{"compound": "gaseous Sr(C5Me5)2", "system": "name: bis(pentamethylcyclopentadienyl)strontium", "method": "binary-encounter-Bethe (BEB) theory on G0W0 levels//ωB97X-D3(BJ)", "remark": "not checked against measurements", "total ionisation cross section σ_ion for 8 eV electrons [Å²]": 1.02, "total ionisation cross section σ_ion for 10 eV electrons [Å²]": 3.40, "total ionisation cross section σ_ion for 12 eV electrons [Å²]": 5.98, "total ionisation cross section σ_ion for 15 eV electrons [Å²]": 12.4, "total ionisation cross section σ_ion for 20 eV electrons [Å²]": 25.8, "total ionisation cross section σ_ion for 30 eV electrons [Å²]": 44.2}
{"compound": "gaseous IrCp(NH3)", "system": "name: ammine(cyclopentadienyl)iridium", "method": "binary-encounter-Bethe (BEB) theory on G0W0 levels//ωB97X-D3(BJ)", "remark": "not checked against measurements", "total ionisation cross section σ_ion for 8 eV electrons [Å²]": 1.57, "total ionisation cross section σ_ion for 10 eV electrons [Å²]": 3.78, "total ionisation cross section σ_ion for 12 eV electrons [Å²]": 6.03, "total ionisation cross section σ_ion for 15 eV electrons [Å²]": 9.47, "total ionisation cross section σ_ion for 20 eV electrons [Å²]": 14.7, "total ionisation cross section σ_ion for 30 eV electrons [Å²]": 21.6}
{"compound": "gaseous VH(vinyl)3", "system": "name: hydridotrivinylvanadium", "method": "binary-encounter-Bethe (BEB) theory on G0W0 levels//ωB97X-D3(BJ)", "remark": "not checked against measurements", "total ionisation cross section σ_ion for 8 eV electrons [Å²]": 0.0300, "total ionisation cross section σ_ion for 10 eV electrons [Å²]": 0.315, "total ionisation cross section σ_ion for 12 eV electrons [Å²]": 1.75, "total ionisation cross section σ_ion for 15 eV electrons [Å²]": 4.30, "total ionisation cross section σ_ion for 20 eV electrons [Å²]": 8.81, "total ionisation cross section σ_ion for 30 eV electrons [Å²]": 15.2}
{"compound": "gaseous TaI2", "system": "name: tantalum diiodide", "method": "binary-encounter-Bethe (BEB) theory on Hartree-Fock orbitals with an ωB97M-V threshold", "remark": "not checked against measurements; a ground state's spin is unsure", "total ionisation cross section σ_ion for 8 eV electrons [Å²]": 0.0810, "total ionisation cross section σ_ion for 10 eV electrons [Å²]": 0.558, "total ionisation cross section σ_ion for 12 eV electrons [Å²]": 2.22}
{"compound": "gaseous Al(SiH3)", "system": "name: (silyl)aluminium", "method": "binary-encounter-Bethe (BEB) theory on G0W0 levels//ωB97X-D3(BJ)", "remark": "not checked against measurements", "total ionisation cross section σ_ion for 8 eV electrons [Å²]": 0.109, "total ionisation cross section σ_ion for 10 eV electrons [Å²]": 1.00, "total ionisation cross section σ_ion for 12 eV electrons [Å²]": 1.76, "total ionisation cross section σ_ion for 15 eV electrons [Å²]": 3.71, "total ionisation cross section σ_ion for 20 eV electrons [Å²]": 6.20, "total ionisation cross section σ_ion for 30 eV electrons [Å²]": 8.73}
{"compound": "gaseous Rh(thd)", "system": "name: (2,2,6,6-tetramethyl-3,5-heptanedionato)rhodium", "method": "binary-encounter-Bethe (BEB) theory on G0W0 levels//ωB97X-D3(BJ)", "remark": "not checked against measurements; a ground state's spin is unsure; spin-contaminated", "total ionisation cross section σ_ion for 8 eV electrons [Å²]": 0.288, "total ionisation cross section σ_ion for 10 eV electrons [Å²]": 1.64, "total ionisation cross section σ_ion for 12 eV electrons [Å²]": 3.40, "total ionisation cross section σ_ion for 15 eV electrons [Å²]": 7.82, "total ionisation cross section σ_ion for 20 eV electrons [Å²]": 16.9, "total ionisation cross section σ_ion for 30 eV electrons [Å²]": 29.6}
{"compound": "gaseous W(NtBu)(NMe2)2", "system": "name: (tert-butylimido)bis(dimethylamido)tungsten", "method": "binary-encounter-Bethe (BEB) theory on G0W0 levels//ωB97X-D3(BJ)", "remark": "not checked against measurements", "total ionisation cross section σ_ion for 8 eV electrons [Å²]": 1.22, "total ionisation cross section σ_ion for 10 eV electrons [Å²]": 2.71, "total ionisation cross section σ_ion for 12 eV electrons [Å²]": 4.59, "total ionisation cross section σ_ion for 15 eV electrons [Å²]": 8.61, "total ionisation cross section σ_ion for 20 eV electrons [Å²]": 17.0, "total ionisation cross section σ_ion for 30 eV electrons [Å²]": 28.7}
{"compound": "gaseous Ti(NMe2)", "system": "name: (dimethylamido)titanium", "method": "binary-encounter-Bethe (BEB) theory on G0W0 levels//ωB97X-D3(BJ)", "remark": "not checked against measurements; a ground state's spin is unsure", "total ionisation cross section σ_ion for 8 eV electrons [Å²]": 0.701, "total ionisation cross section σ_ion for 10 eV electrons [Å²]": 1.90, "total ionisation cross section σ_ion for 12 eV electrons [Å²]": 3.03, "total ionisation cross section σ_ion for 15 eV electrons [Å²]": 4.72, "total ionisation cross section σ_ion for 20 eV electrons [Å²]": 7.69, "total ionisation cross section σ_ion for 30 eV electrons [Å²]": 11.4}
{"compound": "gaseous Al(acac)", "system": "name: (acetylacetonato)aluminium", "method": "binary-encounter-Bethe (BEB) theory on G0W0 levels//ωB97X-D3(BJ)", "remark": "not checked against measurements", "total ionisation cross section σ_ion for 8 eV electrons [Å²]": 0.282, "total ionisation cross section σ_ion for 10 eV electrons [Å²]": 1.20, "total ionisation cross section σ_ion for 12 eV electrons [Å²]": 2.28, "total ionisation cross section σ_ion for 15 eV electrons [Å²]": 4.03, "total ionisation cross section σ_ion for 20 eV electrons [Å²]": 7.87, "total ionisation cross section σ_ion for 30 eV electrons [Å²]": 13.4}
{"compound": "gaseous ScI", "system": "name: scandium monoiodide", "method": "binary-encounter-Bethe (BEB) theory on G0W0 levels//ωB97X-D3(BJ)", "remark": "not checked against measurements; a ground state's spin is unsure", "total ionisation cross section σ_ion for 8 eV electrons [Å²]": 0.453, "total ionisation cross section σ_ion for 10 eV electrons [Å²]": 1.45, "total ionisation cross section σ_ion for 12 eV electrons [Å²]": 3.30, "total ionisation cross section σ_ion for 15 eV electrons [Å²]": 5.62, "total ionisation cross section σ_ion for 20 eV electrons [Å²]": 8.12, "total ionisation cross section σ_ion for 30 eV electrons [Å²]": 10.5}
{"compound": "gaseous W(CO)4(NCMe)", "system": "name: (acetonitrile)tetracarbonyltungsten", "method": "binary-encounter-Bethe (BEB) theory on G0W0 levels//ωB97X-D3(BJ)", "remark": "not checked against measurements", "total ionisation cross section σ_ion for 8 eV electrons [Å²]": 0.0525, "total ionisation cross section σ_ion for 10 eV electrons [Å²]": 0.967, "total ionisation cross section σ_ion for 12 eV electrons [Å²]": 1.98, "total ionisation cross section σ_ion for 15 eV electrons [Å²]": 3.65, "total ionisation cross section σ_ion for 20 eV electrons [Å²]": 8.38, "total ionisation cross section σ_ion for 30 eV electrons [Å²]": 15.9}
{"compound": "gaseous As(OEt)2", "system": "name: diethoxoarsenic", "method": "binary-encounter-Bethe (BEB) theory on G0W0 levels//ωB97X-D3(BJ)", "remark": "not checked against measurements", "total ionisation cross section σ_ion for 8 eV electrons [Å²]": 0.0190, "total ionisation cross section σ_ion for 10 eV electrons [Å²]": 0.286, "total ionisation cross section σ_ion for 12 eV electrons [Å²]": 0.850, "total ionisation cross section σ_ion for 15 eV electrons [Å²]": 2.61, "total ionisation cross section σ_ion for 20 eV electrons [Å²]": 6.66, "total ionisation cross section σ_ion for 30 eV electrons [Å²]": 12.8}
{"compound": "gaseous GaMe2(iPr-amd)", "system": "name: (N,N'-diisopropylacetamidinato)dimethylgallium", "method": "binary-encounter-Bethe (BEB) theory on G0W0 levels//ωB97X-D3(BJ)", "remark": "not checked against measurements", "total ionisation cross section σ_ion for 8 eV electrons [Å²]": 0.0286, "total ionisation cross section σ_ion for 10 eV electrons [Å²]": 0.566, "total ionisation cross section σ_ion for 12 eV electrons [Å²]": 1.64, "total ionisation cross section σ_ion for 15 eV electrons [Å²]": 5.25, "total ionisation cross section σ_ion for 20 eV electrons [Å²]": 13.5, "total ionisation cross section σ_ion for 30 eV electrons [Å²]": 25.4}
{"compound": "gaseous HfH", "system": "name: hafnium monohydride", "method": "binary-encounter-Bethe (BEB) theory on G0W0 levels//ωB97X-D3(BJ)", "remark": "not checked against measurements", "total ionisation cross section σ_ion for 8 eV electrons [Å²]": 0.777, "total ionisation cross section σ_ion for 10 eV electrons [Å²]": 2.06, "total ionisation cross section σ_ion for 12 eV electrons [Å²]": 3.21, "total ionisation cross section σ_ion for 15 eV electrons [Å²]": 4.73, "total ionisation cross section σ_ion for 20 eV electrons [Å²]": 6.33, "total ionisation cross section σ_ion for 30 eV electrons [Å²]": 7.62}
{"compound": "gaseous BH(OH2)", "system": "name: aquahydridoboron", "method": "binary-encounter-Bethe (BEB) theory on G0W0 levels//ωB97X-D3(BJ)", "remark": "not checked against measurements; a structure keeps a stray imaginary mode", "total ionisation cross section σ_ion for 8 eV electrons [Å²]": 0.315, "total ionisation cross section σ_ion for 10 eV electrons [Å²]": 1.03, "total ionisation cross section σ_ion for 12 eV electrons [Å²]": 1.64, "total ionisation cross section σ_ion for 15 eV electrons [Å²]": 2.38, "total ionisation cross section σ_ion for 20 eV electrons [Å²]": 3.50, "total ionisation cross section σ_ion for 30 eV electrons [Å²]": 4.98}